Computed values

bare a-InGaZnO<sub>4</sub> surface, surface Ga atom (bonded to 3 O, and to O of the adsorbate; 2.0 Å below the adsorbate-free surface's top heavy atom) beside intact adsorbed CO2, surface coverage 0.86 nm⁻²; PBEsol ΔSCF on r2SCAN+rVV10 geometries (remark: its lab check passed, but had no case like this; one small patch, and a learned potential made the glass; its calibration, in a metal, may not carry over; a bond of the surface opens); binding energy E<sub>b</sub> of the gallium 2p3/2 level with respect to the vacuum level of the surface without adsorbates (calibrated to one measured line): 1123.28 eV